DFT results

BaCa2LaAu (P4/mmm) was studied in r2SCAN, where its bulk resistivity × MFP, c direction equals 19.32 10⁻¹⁶ Ω m².